Simulation summary

At the derived from AMSET without the carriers' screening of phonons (r2SCAN's bands fitted to HSE06's, with spin-orbit coupling), and from the phonons' Boltzmann equation (r2SCAN) level, ZnAlON in Pmc21 shows a dimensionless figure of merit at room temperature, optimised over hole concentration, using the computed phonon thermal conductivity of 0.0061. According to derived from AMSET without the carriers' screening of phonons (r2SCAN's bands fitted to HSE06's, with spin-orbit coupling), and from the phonons' Boltzmann equation (r2SCAN+rVV10), MgCdSe2 in Pna21 (temperature: 300) has a dimensionless figure of merit at room temperature, optimised over hole concentration, using the computed phonon thermal conductivity of 0.0255. According to derived from AMSET without the carriers' screening of phonons (r2SCAN's bands fitted to HSE06's, with spin-orbit coupling), and from the phonons' Boltzmann equation (r2SCAN), AgCuCdSiSe4 in I-4 has a dimensionless figure of merit at room temperature, optimised over hole concentration, using the computed phonon thermal conductivity of 0.169. At the derived from AMSET without the carriers' screening of phonons (r2SCAN's bands fitted to HSE06's, with spin-orbit coupling), and from the phonons' Boltzmann equation (r2SCAN+rVV10) level, AgMg2AlTe4 in I-42m shows a dimensionless figure of merit at room temperature, optimised over hole concentration, using the computed phonon thermal conductivity of 0.065. According to derived from AMSET without the carriers' screening of phonons (r2SCAN's bands fitted to HSE06's, with spin-orbit coupling), and from the phonons' Boltzmann equation (r2SCAN+rVV10), HgZn2Se3 in Cc has a dimensionless figure of merit at room temperature, optimised over hole concentration, using the computed phonon thermal conductivity of 0.10. At the derived from AMSET without the carriers' screening of phonons (r2SCAN's bands fitted to HSE06's, with spin-orbit coupling), and from the phonons' Boltzmann equation (r2SCAN+U) level, SrCu2O2 in I41/amd shows a dimensionless figure of merit at room temperature, optimised over hole concentration, using the computed phonon thermal conductivity of 0.0206. At the derived from AMSET without the carriers' screening of phonons (r2SCAN's bands fitted to HSE06's, with spin-orbit coupling), and from the phonons' Boltzmann equation (r2SCAN+rVV10) level, olivine-type Mg2GeS4 shows a dimensionless figure of merit at room temperature, optimised over hole concentration, using the computed phonon thermal conductivity of 0.0222. According to derived from AMSET without the carriers' screening of phonons (r2SCAN's bands fitted to HSE06's, with spin-orbit coupling), and from the phonons' Boltzmann equation (r2SCAN+rVV10), beta-GaS has a dimensionless figure of merit at room temperature, optimised over hole concentration, using the computed phonon thermal conductivity of 0.0051.